formula  space group  case  expt.  functional  remark  calculated Eg [eV]
rock-salt LiCl  Fm-3m  -  band gap 9.4 eV (NaCl structure)  GW (G0W0 from PBE)  -  9.08
ordered SnSe0.5Te0.5  No. 8  under uniaxial strain of +0.5% in the [100] direction  -  HSE06  -  0.66
Cu5Ag2  No. 139  -  -  PBEsol  -  0.00
gallium dibromide  No. 12  external pressure of 3 GPa  -  DD-PBE0  -  3.76
copper silver selenide  No. 194  with the lattice vectors of NaCuSe  -  PBEsol  -  0.00
Ca4Zr4O11  Amm2  -  -  HSE06  -  1.06
AlCuPt2  No. 65  -  -  PBEsol  -  0.00
lithium aluminate  No. 8  -  -  MS1  -  4.30
GdCaSeS  No. 99  -  -  HISS  not the ground state  0.00
RhRuZr6  No. 139  (001) in-plane biaxial strain of -3.6%  -  LDA  -  0.00
Ir2MgO6  No. 136  -  -  r²SCAN  -  0.00
NiCdO2  No. 47  -  -  PBEsol+DMFT  -  2.06
Sn2SSeTe2  No. 156  -  -  HSE06  -  0.00
Bi6Sn3Ce2La  No. 12  under uniaxial strain of +3% in the [010] direction  -  HISS  -  0.00
ordered Mo0.5W0.5O3  No. 99  under uniaxial strain of -0.8% in the [110] direction  -  rev-vdW-DF2  doubtful: the gap is so narrow that the bands may be crossed or inverted  0.13
Au5Co2Si  No. 55  -  -  HSE06  -  0.00
Ag3LiC4N4S4  No. 1  -  -  sX-LDA  -  3.83
GaAu3Ca2  No. 166  with the lattice vectors of Ca2Pd3Ga  -  HSE06  -  0.00
LuInAl2O6  P4/mmm  on the lattice of LuBiAl2O6  -  HISS  -  1.47
KInP2S7  C2  at 1 GPa  -  GW (G0W0 from r2SCAN)  -  3.68
CsPbBr3  P4/mbm  +1.2% biaxial strain in the (001) plane  -  DD-RSH-CAM  -  3.29
Cd6S2SeTe3  No. 8  (001) in-plane biaxial strain of -2%  -  HSE06  -  1.21
Mg2LaSmCu4  P-6m2  -0.5% uniaxial strain along [0001]  -  PBEsol  -  0.00
In2PdRh  No. 225  -  -  PBEsol  -  0.00
Ag2CdHfSSe3  Amm2  -  -  HSE06  -  1.81
LaYLu2O6  P4/mmm  -  -  SCAN  -  1.50
Ni2YB2  No. 70  under uniaxial strain of -2% in the [001] direction  -  HSE06  -  0.00
Nb3VCr2Co2  Fmm2  -  -  HSE06  -  0.00
LiNa3B4C4  No. 187  -  -  PBEsol  doubtful: the gap is so narrow that the bands may be crossed or inverted  0.08
Fe3Mn  No. 166  -  -  LDA  -  0.00
Cr5Ta3  No. 65  -  -  HSE06  -  0.00
chromium phosphate  No. 63  external pressure of 15 GPa  -  PBEsol+DMFT  -  2.71